| compound | space group | system | functional | remark | result |
|---|---|---|---|---|---|
| Cu9 K1 Si4 | No. 140 | - | r²SCAN | - | density 6.34 g/cm³; energy above competing phases -11 meV/atom; cohesive energy 3.99 eV/atom; states at Fermi level 0.16 per eV per atom |
| C | Fd-3m | Zn on C's site | r2SCAN, against HSE06's band edges | - | defect's deepest level, from the nearer band edge 2.27 eV |
| Er3 Pd8 Sb4 | No. 225 | neutral vacant antimony site (Va_Sb) | r²SCAN | 4f moments left out | change of the net moment by a vacancy 0.00 μB |
| C15 HfNi₂ | - | (100) facet, spin polarization neglected | r²SCAN | - | surface energy 2.31 J/m2 |
| Cu1 Nb1 Te2 | No. 11 | - | r2SCAN+rVV10 | - | elongation of the equilibrium shape 1.12; flatness of the equilibrium shape 1.734; share of the equilibrium shape on its main form of face 45 %; mean surface energy of the equilibrium shape 0.61 J/m²; formation energy of a 5 nm particle -0.284 eV per atom; sphericity of the equilibrium shape 0.84 |
| CuAlTeSe | Cc | - | derived from HSE06, and from the study of doping limits (r2SCAN, against HSE06's band edges) | - | span between the two doping limits 1.10 eV |
| KMg5Sn2 | Immm | - | r²SCAN | - | density 3.02 g/cm³; energy above competing phases 29 meV/atom; cohesive energy 2.17 eV/atom; states at Fermi level 0.26 per eV per atom |
| Ni7 Ti3 | No. 12 | (510) facet | RPBE | on (510), next to Ti | barrier to splitting adsorbed H2 in RPBE 0.10 eV; transition-state energy for splitting H2 in RPBE 0.00 eV |
| Ga2 Rh5 Y3 | No. 166 | - | r²SCAN | - | net moment 0.00 μB/atom |
| Ag3 Zr2 | No. 129 | - | r2SCAN+rVV10 | - | net moment 0.00 μB/atom |
| Co1 Li1 Mn1 O4 | No. 74 | - | r²SCAN | - | calculated band gap 1.34 eV |
| B2 Gd3 Ni7 | No. 194 | (101̄2) facet | r²SCAN | - | work function 3.49 eV |